Relaxed structures from a DFT study of O on C's site at the Si core of the Frank partial of vacancy type in SiC (P63mc)

They can include metastable forms and reference structures, such as a clean host or a free molecule. Learned potentials proposed many of the starting structures, and made any amorphous part.

The defect in the dipole's cell (C359OSi360, charge +2), relaxed in r2SCAN:
720
Lattice="15.9459 -19.0004 0.0069 16.0182 19.0004 0.1043 0 0 12.3107" pbc="T T T"
Si 21.265 -10.883 0.046
C 15.935 -9.077 0.033
C 21.254 -8.99 0.055
Si 19.475 -8.432 0.05
Si 24.798 -8.041 0.067
C 14.197 -6.492 0.051
C 19.487 -6.539 0.072
Si 15.982 -5.931 0.068
Si 21.24 -5.86 0.075
C 16.034 -4.06 0.103
C 21.266 -3.981 0.095
C 10.711 -3.709 0.067
Si 17.795 -3.438 0.107
Si 12.55 -3.338 0.102
C 17.879 -1.563 0.143
Si 21.357 -0.904 0.135
C 8.989 2.864 0.12
C 19.484 3.428 0.147
Si 21.228 4.007 0.14
Si 16.026 4.059 0.148
C 10.688 5.605 0.116
Si 7.117 5.747 0.068
C 16.009 5.931 0.12
C 21.271 5.857 0.106
Si 12.455 6.374 0.118
Si 17.765 6.576 0.112
C 7.126 7.657 0.067
C 12.467 8.254 0.097
C 17.768 8.466 0.09
Si 10.658 8.68 0.088
Si 15.99 9.079 0.091
C 10.662 10.566 0.069
C 12.694 -1.512 0.183
Si 10.982 -0.871 0.234
Si 16.132 -0.936 0.155
C 16.127 0.93 0.186
Si 14.387 1.55 0.203
Si 19.523 1.563 0.205
C 14.292 3.41 0.16
Si 10.733 3.745 0.153
C 11.045 0.917 0.292
C 21.284 0.93 0.252
Si 9.225 1.023 0.398
Si 6.359 0.232 1.225
C 4.494 -0.356 1.349
C 8 -3.317 1.408
C 2.629 -2.901 1.45
Si 4.461 -2.304 1.422
Si 0.801 0.325 1.433
C 16.782 -16.753 1.476
C 18.617 -14.2 1.523
C 13.221 -14.056 1.506
Si 15.029 -13.494 1.517
Si 20.408 -13.517 1.55
C 15.036 -11.578 1.545
C 9.728 -11.112 1.52
Si 13.282 -10.829 1.538
C 7.945 -8.388 1.503
Si 11.514 -8.15 1.54
C 6.166 -5.673 1.479
Si 7.972 -5.222 1.464
C 6.349 2.286 1.481
Si 2.669 2.879 1.473
C 20.401 -11.586 1.576
Si 18.608 -10.995 1.563
C 18.599 -9.094 1.582
C 13.264 -8.938 1.555
C 23.925 -8.742 1.604
Si 16.83 -8.458 1.578
Si 22.12 -8.301 1.598
C 16.847 -6.567 1.603
C 22.125 -6.424 1.611
C 11.52 -6.269 1.557
Si 18.612 -5.936 1.614
Si 13.34 -5.834 1.592
Si 23.872 -5.702 1.605
C 18.653 -4.059 1.639
C 13.4 -3.985 1.637
C 23.863 -3.861 1.605
Si 15.183 -3.42 1.647
Si 20.399 -3.4 1.64
Si 9.819 -3.011 1.609
Si 25.531 -2.976 1.6
C 29.115 -2.937 1.579
Si 24.228 -1.123 1.591
C 30.895 -0.308 1.553
Si 27.292 0.52 1.566
C 27.339 2.474 1.582
Si 29.194 3.015 1.587
Si 8.039 3.307 1.633
Si 23.86 3.788 1.582
C 8.028 5.219 1.619
C 23.931 5.627 1.588
Si 25.75 5.993 1.606
Si 9.775 6.096 1.647
Si 20.407 6.517 1.642
C 9.796 7.983 1.63
Si 7.981 8.374 1.608
C 15.123 8.424 1.634
C 20.416 8.394 1.621
Si 23.994 8.726 1.611
Si 13.328 8.939 1.632
Si 18.652 9.082 1.625
C 13.32 10.841 1.611
C 18.642 10.978 1.608
Si 11.512 11.293 1.607
Si 22.203 11.419 1.604
Si 16.859 11.634 1.607
C 11.499 13.214 1.596
C 16.843 13.556 1.588
Si 13.224 14.078 1.589
Si 18.642 14.175 1.58
Si 14.982 16.749 1.565
C 15.281 -1.555 1.692
C 20.504 -1.533 1.672
Si 13.55 -0.917 1.72
Si 18.732 -0.937 1.685
O 25.41 0.34 1.675
C 18.704 0.928 1.735
Si 16.956 1.564 1.722
C 11.679 3.321 1.704
C 22.091 3.344 1.676
C 16.894 3.439 1.69
Si 13.407 3.99 1.694
Si 18.631 4.063 1.685
C 13.37 5.842 1.661
C 18.638 5.935 1.654
Si 15.122 6.538 1.656
C 9.952 -1.18 1.802
C 13.57 0.925 1.752
Si 11.829 1.506 1.806
Si 22.169 1.504 1.824
C 8.766 -0.07 2.046
C 7.284 -0.559 2.612
Si 7.183 -2.509 2.902
Si 3.572 0.307 2.922
Si 24.495 1.247 2.931
C 14.042 -16.696 3.017
Si 15.882 -16.095 3.021
Si 8.847 -7.848 3.042
C 8.834 -5.951 3.02
Si 5.315 -4.945 3.01
C 5.347 -3.002 2.971
C 1.721 -0.324 2.962
C 3.587 2.238 3.003
Si 5.407 2.909 3.029
C 15.911 -14.174 3.051
Si 17.715 -13.555 3.065
Si 12.381 -13.303 3.052
C 17.716 -11.636 3.095
C 12.379 -11.394 3.074
Si 15.941 -10.971 3.089
Si 21.265 -10.884 3.123
Si 10.636 -10.572 3.062
C 15.935 -9.076 3.109
C 21.254 -8.991 3.13
C 10.599 -8.684 3.072
Si 14.178 -8.37 3.101
Si 19.474 -8.434 3.127
Si 24.798 -8.041 3.144
C 14.197 -6.492 3.127
C 19.485 -6.542 3.149
C 24.802 -6.162 3.142
Si 15.982 -5.932 3.145
Si 10.662 -5.572 3.096
Si 26.527 -5.278 3.143
C 10.711 -3.709 3.145
Si 22.998 -3.32 3.15
C 26.504 -3.333 3.139
Si 28.179 -2.353 3.12
C 23.173 -1.407 3.134
C 28.089 -0.277 3.083
Si 29.995 0.356 3.099
C 24.701 3.057 3.087
Si 26.551 3.319 3.135
C 5.382 4.873 3.082
C 26.596 5.23 3.141
Si 7.118 5.747 3.145
Si 23.071 6.329 3.14
C 7.127 7.656 3.144
C 23.077 8.2 3.146
C 10.662 10.565 3.147
C 21.305 10.848 3.144
C 15.975 10.982 3.149
Si 14.176 11.548 3.147
Si 19.539 11.589 3.143
C 14.15 13.492 3.131
C 19.53 13.508 3.123
Si 15.934 14.185 3.125
C 15.906 16.117 3.106
Si 17.734 16.75 3.091
Si 21.238 -5.864 3.154
C 16.034 -4.06 3.179
C 21.261 -3.99 3.17
Si 17.795 -3.439 3.184
Si 12.55 -3.338 3.179
C 17.879 -1.564 3.218
Si 16.133 -0.937 3.231
Si 21.359 -0.916 3.223
C 8.989 2.864 3.198
C 14.293 3.41 3.237
C 19.492 3.423 3.223
Si 10.732 3.745 3.231
Si 21.241 3.992 3.216
Si 16.026 4.059 3.225
C 10.687 5.605 3.194
C 21.275 5.848 3.176
C 16.008 5.931 3.197
Si 12.455 6.374 3.196
Si 17.764 6.576 3.189
C 12.467 8.254 3.175
C 17.767 8.466 3.167
Si 10.658 8.679 3.166
Si 21.32 8.961 3.155
Si 15.99 9.079 3.168
C 12.693 -1.513 3.26
Si 10.982 -0.871 3.311
C 16.129 0.929 3.261
C 21.304 0.917 3.339
Si 14.389 1.55 3.28
Si 19.545 1.556 3.278
C 11.045 0.917 3.369
Si 9.224 1.023 3.475
Si 6.358 0.232 4.303
C 4.494 -0.356 4.428
Si 7.972 -5.222 4.541
C 8 -3.317 4.486
C 2.63 -2.9 4.528
Si 4.461 -2.304 4.5
Si 0.801 0.325 4.514
C 25.286 0.446 4.464
C 16.784 -16.753 4.554
C 18.617 -14.199 4.6
C 13.232 -14.042 4.584
Si 15.034 -13.487 4.595
Si 20.408 -13.517 4.627
C 15.04 -11.572 4.623
C 9.729 -11.104 4.598
Si 18.608 -10.996 4.641
Si 13.285 -10.825 4.616
C 13.265 -8.935 4.633
C 7.945 -8.388 4.58
Si 11.514 -8.149 4.617
C 11.52 -6.268 4.635
C 6.166 -5.673 4.556
C 30.903 -0.308 4.634
Si 27.216 0.532 4.6
C 6.349 2.286 4.559
Si 2.669 2.88 4.551
Si 14.983 16.751 4.645
C 20.401 -11.586 4.653
C 18.599 -9.095 4.659
C 23.925 -8.744 4.681
Si 16.83 -8.458 4.655
Si 22.118 -8.306 4.676
C 16.846 -6.568 4.681
C 22.12 -6.433 4.689
Si 18.61 -5.938 4.691
Si 13.34 -5.834 4.669
Si 23.867 -5.715 4.684
C 18.65 -4.063 4.716
C 13.4 -3.985 4.714
C 23.851 -3.888 4.684
Si 15.182 -3.42 4.724
Si 20.396 -3.406 4.718
Si 9.819 -3.011 4.687
Si 25.509 -2.988 4.684
C 29.118 -2.937 4.66
Si 24.243 -1.119 4.653
C 27.37 2.516 4.657
Si 29.197 3.029 4.667
Si 8.039 3.307 4.711
Si 23.87 3.799 4.662
C 8.028 5.219 4.697
C 23.933 5.638 4.663
C 13.37 5.841 4.738
C 18.639 5.934 4.729
Si 25.753 6.003 4.685
Si 9.776 6.096 4.725
Si 15.121 6.538 4.732
Si 20.409 6.514 4.714
C 9.796 7.982 4.707
Si 7.982 8.374 4.685
C 15.122 8.424 4.711
C 20.417 8.393 4.696
Si 23.994 8.726 4.686
Si 13.328 8.939 4.71
Si 18.653 9.082 4.701
C 13.32 10.841 4.689
C 18.642 10.978 4.685
Si 11.512 11.293 4.684
Si 22.203 11.419 4.681
Si 16.859 11.634 4.684
C 11.499 13.214 4.674
C 16.843 13.556 4.667
Si 13.224 14.08 4.668
Si 18.642 14.175 4.658
C 15.28 -1.555 4.768
C 20.497 -1.541 4.751
Si 13.55 -0.917 4.796
Si 18.73 -0.938 4.761
C 13.569 0.925 4.827
C 18.706 0.928 4.806
Si 16.958 1.564 4.796
C 11.678 3.321 4.781
C 16.894 3.439 4.765
C 22.088 3.361 4.757
Si 13.406 3.99 4.77
Si 18.634 4.061 4.758
C 9.952 -1.18 4.879
Si 11.828 1.506 4.882
Si 22.165 1.52 4.931
C 8.766 -0.07 5.124
C 7.284 -0.559 5.69
Si 24.482 1.274 5.924
C 5.347 -3.002 6.049
Si 7.183 -2.509 5.98
C 1.721 -0.324 6.042
Si 3.571 0.307 6.001
C 14.042 -16.693 6.094
Si 15.88 -16.096 6.099
C 15.913 -14.173 6.129
Si 17.715 -13.555 6.143
Si 12.383 -13.297 6.127
Si 10.638 -10.568 6.14
C 10.599 -8.681 6.15
Si 8.847 -7.848 6.119
C 8.834 -5.95 6.098
Si 5.315 -4.945 6.088
C 28.069 -0.273 6.145
C 3.587 2.238 6.082
Si 5.406 2.909 6.107
C 17.717 -11.636 6.173
C 12.381 -11.388 6.151
Si 15.943 -10.97 6.167
Si 21.264 -10.885 6.201
C 15.935 -9.075 6.188
C 21.253 -8.994 6.209
Si 14.178 -8.368 6.18
Si 19.473 -8.435 6.205
Si 24.799 -8.044 6.223
C 14.197 -6.491 6.206
C 19.482 -6.545 6.227
C 24.802 -6.168 6.222
Si 15.982 -5.932 6.223
Si 21.235 -5.869 6.231
Si 10.662 -5.572 6.174
Si 26.526 -5.277 6.22
C 21.255 -3.998 6.248
C 10.712 -3.709 6.223
Si 22.99 -3.322 6.221
C 26.5 -3.342 6.217
Si 28.168 -2.343 6.194
C 23.155 -1.419 6.199
Si 29.975 0.356 6.169
C 24.694 3.089 6.176
Si 26.546 3.328 6.202
C 5.382 4.873 6.16
C 26.599 5.243 6.219
Si 7.118 5.746 6.223
Si 23.069 6.335 6.214
C 7.127 7.656 6.222
C 23.077 8.204 6.223
C 17.768 8.466 6.244
Si 10.659 8.679 6.244
Si 21.32 8.963 6.231
Si 15.99 9.079 6.246
C 10.663 10.563 6.225
C 21.305 10.849 6.221
C 15.975 10.982 6.227
Si 14.176 11.549 6.225
Si 19.539 11.59 6.22
C 14.15 13.493 6.209
C 19.53 13.509 6.201
Si 15.933 14.186 6.203
C 15.907 16.117 6.185
Si 17.734 16.751 6.17
C 16.033 -4.061 6.257
Si 17.793 -3.44 6.261
Si 12.551 -3.338 6.257
C 17.875 -1.565 6.294
C 12.695 -1.512 6.338
Si 16.131 -0.936 6.307
Si 21.355 -0.916 6.297
C 16.125 0.929 6.333
C 8.989 2.863 6.276
C 14.291 3.41 6.313
C 19.487 3.425 6.3
Si 10.732 3.745 6.308
Si 21.235 4.002 6.287
Si 16.025 4.059 6.3
C 10.688 5.604 6.271
C 16.008 5.931 6.274
C 21.272 5.856 6.254
Si 12.455 6.374 6.273
Si 17.764 6.577 6.264
C 12.468 8.253 6.253
Si 10.982 -0.871 6.389
C 11.046 0.917 6.447
C 21.274 0.916 6.426
Si 14.386 1.55 6.354
Si 19.53 1.557 6.356
Si 9.225 1.023 6.553
Si 6.358 0.232 7.381
C 4.493 -0.356 7.506
C 25.263 0.45 7.505
C 16.782 -16.753 7.632
C 6.166 -5.673 7.634
Si 7.972 -5.222 7.619
C 8.001 -3.317 7.563
C 2.629 -2.9 7.606
Si 4.46 -2.304 7.578
Si 0.795 0.325 7.59
C 6.349 2.286 7.637
Si 2.668 2.879 7.629
C 18.617 -14.199 7.679
C 13.231 -14.041 7.661
Si 15.033 -13.488 7.672
Si 20.407 -13.517 7.706
C 15.04 -11.572 7.7
C 20.401 -11.586 7.732
C 9.729 -11.101 7.676
Si 18.608 -10.996 7.719
Si 13.286 -10.824 7.694
C 18.598 -9.095 7.738
C 13.265 -8.934 7.712
Si 16.829 -8.458 7.734
C 7.945 -8.387 7.658
Si 11.514 -8.149 7.696
C 11.52 -6.268 7.713
Si 13.34 -5.834 7.747
C 29.114 -2.934 7.735
Si 24.23 -1.118 7.703
C 30.894 -0.307 7.709
Si 27.195 0.531 7.656
C 27.361 2.517 7.73
Si 29.191 3.028 7.74
Si 23.863 3.813 7.725
C 23.929 5.649 7.745
C 16.843 13.557 7.745
Si 13.222 14.082 7.745
Si 18.641 14.175 7.736
Si 14.978 16.752 7.721
C 23.925 -8.744 7.76
Si 22.118 -8.307 7.753
C 16.845 -6.568 7.759
C 22.119 -6.434 7.767
Si 18.609 -5.939 7.768
Si 23.866 -5.714 7.761
C 18.647 -4.063 7.794
C 13.401 -3.985 7.792
C 23.846 -3.888 7.759
Si 15.183 -3.42 7.802
Si 20.393 -3.408 7.793
Si 9.819 -3.011 7.765
Si 25.504 -2.985 7.755
C 15.281 -1.554 7.847
C 20.488 -1.544 7.826
Si 18.724 -0.938 7.836
Si 8.039 3.307 7.789
C 16.888 3.44 7.841
C 22.079 3.37 7.831
Si 13.407 3.99 7.848
Si 18.625 4.065 7.83
C 8.028 5.219 7.775
C 13.371 5.841 7.816
C 18.636 5.937 7.805
Si 25.752 6.007 7.76
Si 9.776 6.096 7.802
Si 15.122 6.537 7.81
Si 20.405 6.523 7.788
C 9.796 7.982 7.785
Si 7.982 8.373 7.764
C 15.123 8.423 7.789
C 20.416 8.398 7.773
Si 23.995 8.728 7.764
Si 13.328 8.939 7.787
Si 18.652 9.084 7.778
C 13.32 10.841 7.767
C 18.642 10.979 7.763
Si 11.512 11.293 7.762
Si 22.202 11.42 7.758
Si 16.858 11.634 7.762
C 11.499 13.212 7.752
Si 13.551 -0.916 7.875
C 13.571 0.926 7.906
C 18.682 0.927 7.878
Si 16.944 1.564 7.87
C 11.679 3.321 7.859
C 9.952 -1.18 7.957
Si 11.829 1.506 7.96
Si 22.135 1.53 7.993
C 8.767 -0.07 8.201
C 7.285 -0.559 8.768
Si 24.433 1.28 8.928
C 5.348 -3.002 9.127
Si 7.183 -2.509 9.058
C 1.716 -0.324 9.119
Si 3.57 0.307 9.078
C 14.038 -16.694 9.17
Si 15.877 -16.096 9.175
C 15.911 -14.174 9.207
Si 17.714 -13.555 9.221
Si 12.381 -13.299 9.202
C 12.38 -11.39 9.228
Si 15.942 -10.97 9.245
Si 10.637 -10.57 9.218
C 10.599 -8.682 9.229
Si 8.847 -7.848 9.197
C 8.833 -5.951 9.176
Si 5.315 -4.945 9.166
C 28.055 -0.272 9.222
Si 29.966 0.357 9.242
C 3.586 2.238 9.159
Si 5.406 2.909 9.185
C 24.683 3.089 9.249
C 5.382 4.873 9.238
Si 17.732 16.75 9.247
C 17.716 -11.637 9.251
Si 21.264 -10.884 9.279
C 15.935 -9.076 9.266
C 21.253 -8.993 9.288
Si 14.178 -8.369 9.259
Si 19.473 -8.435 9.283
Si 24.798 -8.041 9.301
C 14.197 -6.492 9.284
C 19.482 -6.544 9.305
C 24.8 -6.162 9.302
Si 15.982 -5.932 9.301
Si 21.235 -5.867 9.307
Si 10.662 -5.572 9.252
Si 26.525 -5.278 9.296
C 16.034 -4.06 9.336
C 21.254 -3.996 9.326
C 10.712 -3.709 9.3
Si 17.794 -3.439 9.34
Si 12.551 -3.337 9.335
Si 22.986 -3.318 9.291
C 26.498 -3.339 9.291
Si 28.164 -2.341 9.268
C 23.15 -1.413 9.272
Si 26.542 3.325 9.27
Si 21.215 4.02 9.348
C 26.596 5.239 9.296
C 10.688 5.605 9.349
Si 7.117 5.746 9.301
C 21.267 5.867 9.329
Si 23.065 6.341 9.289
Si 17.764 6.577 9.343
C 7.126 7.656 9.3
C 23.076 8.207 9.303
C 12.467 8.254 9.33
C 17.768 8.467 9.322
Si 10.658 8.679 9.321
Si 21.318 8.963 9.31
Si 15.99 9.079 9.324
C 10.662 10.565 9.302
C 21.304 10.849 9.3
C 15.975 10.983 9.305
Si 14.176 11.549 9.302
Si 19.538 11.59 9.298
C 14.149 13.494 9.286
C 19.53 13.509 9.279
Si 15.932 14.187 9.28
C 15.904 16.118 9.262
C 17.877 -1.563 9.376
C 12.695 -1.512 9.416
Si 16.131 -0.935 9.388
Si 21.346 -0.918 9.365
C 16.126 0.931 9.416
Si 14.386 1.55 9.435
Si 19.497 1.56 9.419
C 8.989 2.863 9.354
C 14.292 3.41 9.392
C 19.474 3.428 9.372
Si 10.733 3.745 9.386
Si 16.025 4.059 9.379
C 16.009 5.931 9.353
Si 12.455 6.374 9.351
Si 10.983 -0.871 9.466
C 11.046 0.918 9.525
C 21.229 0.917 9.47
Si 9.225 1.023 9.631
Si 6.358 0.232 10.458
C 8.001 -3.317 10.641
C 4.494 -0.356 10.582
C 25.277 0.426 10.57
C 16.78 -16.754 10.709
C 13.227 -14.046 10.738
Si 15.031 -13.49 10.75
C 7.945 -8.388 10.736
C 6.166 -5.673 10.712
Si 7.972 -5.222 10.697
C 2.629 -2.901 10.683
Si 4.46 -2.305 10.655
Si 0.794 0.325 10.668
Si 27.199 0.537 10.733
C 6.349 2.286 10.714
Si 2.668 2.879 10.707
C 18.616 -14.2 10.756
Si 20.407 -13.517 10.783
C 15.038 -11.574 10.778
C 20.401 -11.586 10.81
C 9.729 -11.108 10.755
Si 18.608 -10.996 10.797
Si 13.283 -10.828 10.773
C 18.599 -9.094 10.816
C 13.264 -8.938 10.791
C 23.925 -8.743 10.838
Si 16.83 -8.458 10.812
Si 22.119 -8.304 10.831
Si 11.514 -8.15 10.774
C 16.847 -6.568 10.837
C 22.12 -6.429 10.845
C 11.52 -6.269 10.791
Si 18.611 -5.937 10.846
Si 13.34 -5.834 10.825
Si 23.865 -5.706 10.84
C 23.846 -3.87 10.839
Si 9.819 -3.011 10.843
Si 25.512 -2.989 10.83
C 29.111 -2.933 10.812
Si 24.229 -1.127 10.769
C 30.882 -0.308 10.787
C 27.358 2.507 10.803
Si 29.191 3.025 10.813
Si 23.832 3.833 10.779
C 23.929 5.652 10.828
Si 25.755 5.999 10.838
Si 7.981 8.374 10.841
Si 23.994 8.727 10.844
C 13.32 10.841 10.844
C 18.642 10.979 10.841
Si 11.512 11.293 10.839
Si 22.202 11.419 10.837
Si 16.859 11.634 10.84
C 11.498 13.213 10.829
C 16.843 13.556 10.822
Si 13.222 14.081 10.822
Si 18.642 14.175 10.814
Si 14.976 16.75 10.799
C 18.652 -4.061 10.874
C 13.4 -3.985 10.87
Si 15.183 -3.419 10.88
Si 20.397 -3.403 10.871
C 15.281 -1.554 10.926
C 20.499 -1.538 10.908
Si 18.728 -0.935 10.918
Si 8.039 3.307 10.866
C 11.679 3.321 10.937
C 16.89 3.44 10.922
C 22.05 3.397 10.894
Si 13.407 3.99 10.927
Si 18.628 4.065 10.913
C 8.028 5.219 10.853
C 13.371 5.842 10.894
C 18.638 5.936 10.886
Si 9.776 6.096 10.88
Si 15.122 6.537 10.888
Si 20.406 6.52 10.872
C 9.796 7.982 10.863
C 15.123 8.423 10.867
C 20.417 8.396 10.854
Si 13.328 8.939 10.865
Si 18.652 9.083 10.858
C 9.952 -1.18 11.035
Si 13.551 -0.916 10.953
C 13.57 0.926 10.985
C 18.694 0.932 10.967
Si 11.829 1.506 11.039
Si 16.949 1.565 10.956
Si 22.027 1.561 11
C 8.767 -0.07 11.279
Si 24.251 1.419 11.627
C 7.284 -0.559 11.845
Si 7.183 -2.509 12.135
C 14.034 -16.697 12.248
Si 5.315 -4.945 12.243
C 5.347 -3.002 12.204
C 1.719 -0.325 12.194
Si 3.571 0.307 12.154
C 3.586 2.238 12.236
Si 15.88 -16.097 12.254
C 15.909 -14.176 12.284
Si 17.714 -13.555 12.299
Si 12.373 -13.314 12.281
C 17.715 -11.637 12.329
C 12.374 -11.401 12.306
Si 15.941 -10.972 12.323
Si 10.635 -10.573 12.297
C 10.599 -8.684 12.306
Si 14.178 -8.37 12.336
Si 8.847 -7.848 12.275
C 8.834 -5.951 12.254
Si 10.662 -5.572 12.329
Si 28.164 -2.355 12.349
C 28.008 -0.28 12.316
Si 29.978 0.36 12.329
Si 5.407 2.909 12.262
C 24.671 3.028 12.334
Si 26.537 3.283 12.346
C 5.382 4.873 12.315
C 15.905 16.117 12.338
Si 17.733 16.75 12.324
C 24.801 -6.161 12.376
Si 26.526 -5.282 12.374
Si 23.001 -3.303 12.38
C 26.499 -3.34 12.368
C 23.189 -1.351 12.363
C 26.584 5.207 12.376
Si 23.067 6.336 12.38
C 23.076 8.203 12.382
Si 21.319 8.962 12.39
C 21.305 10.849 12.378
C 15.975 10.982 12.382
Si 14.176 11.548 12.379
Si 19.539 11.59 12.376
C 14.15 13.493 12.363
C 19.53 13.508 12.356
Si 15.933 14.185 12.357
